DFT results

PBEsol with spin–orbit coupling gives tetragonal tin monophosphide a phonon energy ħω below which 50% of the resistivity ρ(77 K) arises of 11 meV.

r2SCAN predicts that BaFe2Al9 [P6/mmm, hexagonal] has a √⟨u_c²⟩ of Ba at 298 K of 0.082 angstrom, a u_rms of Ba perpendicular to c at 298 K of 0.123 angstrom, a √⟨u_c²⟩ of Fe at 298 K of 0.070 angstrom, a u_rms of Fe perpendicular to c at 298 K of 0.065 angstrom, a √⟨u_c²⟩ of Al at 298 K of 0.083 angstrom and a u_rms of Al perpendicular to c at 298 K of 0.089 angstrom.

r2SCAN gives MgZnSeS [R3m, rhombohedral] (remark: without LO-TO splitting) a highest Γ-point phonon frequency of 346 1/cm.

r2SCAN with spin–orbit coupling predicts that holes in Cu2ZrTe2Se [C2/m, monoclinic] (remark: The undoped crystal's own electrons and holes change the coefficient by 10 μV/K or more up to 10¹⁸ per cm³ at 300 K, up to 10¹⁹ at 600 K and up to 10²⁰ at 900 K, and the second set's often at heavier doping and lower temperature too. Those values hang on the gap, and on giving electrons and holes the same relaxation time. r2SCAN usually makes a gap too narrow. HSE06 gives these bands a gap of 0.60 eV) has a peak relaxation-time-normalized power factor at 600 K with S at least 100 μV K⁻¹ in absolute value of 10 ×10¹⁰ W/(m K² s) and a peak relaxation-time-normalized power factor at 900 K with S at least 100 μV K⁻¹ in absolute value of 18 ×10¹⁰ W/(m K² s).

r2SCAN+U predicts that Mg2Ni2Ta2O9 [P-3c1, trigonal] has an E_hull of 20 meV per atom, a ρ_calc of 6.97 g/cm³ and a SOC-corrected formation energy of -2.665 eV/atom.

r2SCAN gives Ga2AlN3 [Imm2, orthorhombic] (absolute temperature 600 K) a percentage ratio of third-order to harmonic forces under classical thermal sampling of 19, a four-phonon share of heat-carrying phonon scattering in per cent of 6 and a percentage of κ_lat carried by phonon coherences of 0.00.

PBEsol with spin–orbit coupling gives HfAl4C4 [P-3m1] an a-axis plasma energy of 2.5 eV and a Drude plasma energy ħω_p in the c direction of 0.33 eV.

r2SCAN predicts that Sr3W2O9 [C2/c, monoclinic] has a frequency of the most intense Raman mode of 877 1/cm, a percent area of the most intense Raman band of 22, a Raman scattering efficiency of the most intense mode of 560 ×10⁻⁹ per cm per sr, a total Raman scattering efficiency S of 2500 ×10⁻⁹ per cm per sr and a mean optical dielectric constant of 4.30.

r2SCAN predicts that K2Zn3O4 [C2/c] has an rms vibrational amplitude of potassium along a single axis at T = 298 K of 0.124 angstrom, an rms vibrational amplitude of zinc along a single axis at T = 298 K of 0.091 angstrom and an rms vibrational amplitude of oxygen along a single axis at T = 298 K of 0.099 angstrom.

r2SCAN predicts that LaBiO4 [C2/c, monoclinic] has an electron Fröhlich coupling constant of 1.51, a stabilisation energy of the electron polaron of 84 meV, an electron effective mass including polaronic renormalisation of 0.58 m_e and a mean energy of the longitudinal polar phonons of 55 meV.

r2SCAN predicts that gamma-BIBO has an rms vibrational amplitude of bismuth along a single axis at T = 0 K of 0.032 angstrom, an rms vibrational amplitude of boron along a single axis at T = 0 K of 0.048 angstrom and an rms vibrational amplitude of oxygen along a single axis at T = 0 K of 0.051 angstrom.

r2SCAN with spin–orbit coupling predicts that electrons in BiInO4 [P2/c, monoclinic] (remark: The undoped crystal's own electrons and holes change the coefficient by 10 μV/K or more up to 10¹⁹ per cm³ at 600 K and up to 10¹⁹ at 900 K, and the second set's often at heavier doping and lower temperature too. Those values hang on the gap, and on giving electrons and holes the same relaxation time. r2SCAN usually makes a gap too narrow. HSE06 gives these bands a gap of 1.16 eV) has a S (300 K, doping 1e+18 cm⁻³) of -238 uV/K, a S (300 K, doping 1e+19 cm⁻³) of -89 uV/K and a S (300 K, doping 1e+20 cm⁻³) of -26 uV/K.

r2SCAN+U gives Na2UBr6 [P-3m1, trigonal] a mean Na on-site force constant of 26 N/m, a mean U on-site force constant of 207 N/m and a mean Br on-site force constant of 50 N/m.

r2SCAN predicts that CaScGaS4 [Imma, orthorhombic] (absolute temperature 600 K) has a phonon thermal conductivity along the a axis of 3.5 W m-1 K-1, a κ_lat (b axis) of 3.9 W m-1 K-1 and a lattice thermal conductivity κl in the c direction of 3.9 W m-1 K-1.

r2SCAN predicts that Zr3Cu4Si2 [P-62m, hexagonal] has a λe-ph of 0.33, a share of the total EPC constant due to the three lowest-frequency phonon branches of 16 %, a SC transition temperature (Tc) of 0.00 K, an anisotropic superconducting transition temperature of 0.11 K, a phonon-enhanced Sommerfeld coefficient of 13 mJ/(K² mol of formula units) and a D(EF) including both spins of 0.45 per eV per atom.

r2SCAN gives Ba3Ir2O9 [R-3c, rhombohedral] (absolute temperature 300 K) a lattice thermal conductivity along the a axis within a single 100 nm grain of 1.6 W m-1 K-1, a phonon thermal conductivity in the b direction inside one 100 nm grain of 1.6 W m-1 K-1 and an intragrain lattice thermal conductivity along c for a grain size of 100 nm of 1.7 W m-1 K-1.